Calculated properties

PBEsol ΔSCF on r2SCAN+rVV10 geometries run on α-cristobalite SiO2(101) with 4.9 single silanols per nm², Ge atom (in C6H18Cl2GeSbSi2; bonded to 2 Cl and Sb, and to O of the surface) of the adsorbed product of the step O-GeCl3* + Sb(SiMe3)3 → O-GeCl2(Sb(SiMe3)2)* + SiMe3Cl (earlier: GeCl4 binds at O-H and loses Cl as HCl), coverage 0.61 per nm² (remark: not checked against measurements; a 3p hole stands in for the 3d one; the product may have lower forms; less sure, as electrons probably drifted into a level that the hole pulls down) finished: Ge 3d5/2 core-level shift with respect to Ge bound to 4 Cl atoms in gaseous GeCl4 = -1.96 eV
PBEsol ΔSCF on r2SCAN+rVV10 geometries run on bare Pt(111), Ge atom (in GeH; bonded to H, and to 3 Pt of the surface) of reacted GeH4 (split into GeH (on Pt) and 3 × H (on Pt)), coverage 0.94 per nm² (remark: not checked against measurements; a 3p hole stands in for the 3d one; other products may be lower) finished: XPS chemical shift of Ge 3d5/2 vs. Ge bonded to 4 H in GeH4(g) (adsorbate-free surface work function added) = -1.51 eV